Calculated properties

wurtz-stannite AgCd2GaS4, Cd vacancy (VCd) by r2SCAN with HSE06 band edges (remark: further charges may be stable) → 0–0 transition energy for electron capture starting from charge state -1 1.18 eV, Franck–Condon relaxation energy on electron trapping by the -1 charge state 0.32 eV, mean phonon energy Eph for capture of an electron by the -1 charge state 28 meV, lower limit of the Huang-Rhys parameter for electron capture at q = -1 11.2, classical electron capture barrier for charge state -1 0.59 eV, luminescence band maximum for radiative capture of an electron by the defect with charge -1 0.87 eV
Ba3V2O8 (R-3m), O vacancy, site 6c at 0 0 0.33 by r2SCAN with HSE06 band edges (remark: further charges may be stable) → E_ZPL (hole capture, initial charge +1) 3.31 eV, lattice relaxation energy for hole capture by the +1 charge state 2.56 eV
Mg3ZnSe4 (P-43m, cubic), Se interstitial (Se_i) by r2SCAN+rVV10 with HSE06 band edges → E_ZPL (hole capture, initial charge -2) 2.22 eV, lattice relaxation energy for hole capture by the -2 charge state 0.64 eV, vertical emission energy for radiative hole capture by the -2 state 1.57 eV, photoluminescence linewidth at 300 K for recombination of a valence-band hole with the defect in charge state -2 0.44 eV
chalcopyrite silver selenogallate, Ga-on-Se antisite (GaSe) by r2SCAN with HSE06 band edges (remark: further charges may be stable) → E_ZPL (hole capture, initial charge 0) 0.81 eV, lattice relaxation energy for hole capture by the 0 charge state 0.19 eV, mean phonon energy ħω for hole capture at q = 0 17 meV, lower-bound estimate of the Huang–Rhys parameter S for hole trapping in charge state 0 11.3, classical hole capture barrier (q = 0) 0.49 eV, vertical emission energy for radiative hole capture by the 0 state 0.62 eV